CaZnAl [C2/m, No. 12] was studied in optB88-vdW (remark: doubtful: it includes the strain energy of another functional's geometry), where its heat of formation equals -0.40 eV atom⁻¹.
LiNbO3-type MgSiO₃ was studied in r2SCAN, where its unit-cell parameter a equals 4.825 Å, its c-axis length equals 12.43 Å, its volumetric mass density equals 3.991 g/cm^3, its average nearest-neighbour interatomic distance equals 1.804 Å, its minimum first-shell distance around Si equals 1.756 Å and its longest Si–X distance (X = first-shell neighbor) equals 1.860 Å. As measured, MgSiO3 (enstatite, orthorhombic, Pbca) has a density of 3.2 g/cm³.
Within PBEsol, WPdNi [Cmcm, No. 63] is found to have a lowest Γ-point phonon frequency excluding acoustic modes (imaginary reported as negative) of 81.07 cm^-1.
Within PBEsol, NbRhCu₄ [F4̄3m, No. 216] (at 6 GPa) (remark: without LO-TO splitting) is found to have a highest-frequency Γ mode without LO–TO splitting of 416 cm^-1.